Calculated properties

DFT-PBEsol predicts that rhombohedral O3SnZn [R32] (at 7.5 GPa) has a volume of 11.0 A^3/atom.
DFT-PBE gives orthorhombic InNi2Sb [Pmma] a volume of 17.6 A^3/atom.
DFT-PBEsol predicts that tetragonal AgInO6V2 [P4/mmm] has a volume of 10.7 A^3/atom.
MACE-MPA-0 (machine-learned potential) gives K2ClI [P4/mmm] a volume of 40.2 A^3/atom.
PBE+D3(BJ) gives trigonal ClHg2P [P3m1] a volume of 28.4 A^3/atom.
DFT-PBE predicts that hexagonal AgCo [P-6m2] (spins ferromagnetic) has a volume of 14.7 A^3/atom.
MACE-MPA-0 (machine-learned potential) predicts that hexagonal As2CCa3V [P-6m2] has a volume of 21.9 A^3/atom.
DFT-PBEsol gives cubic KLaO6Ti2 [Fm-3m] a volume of 11.7 A^3/atom.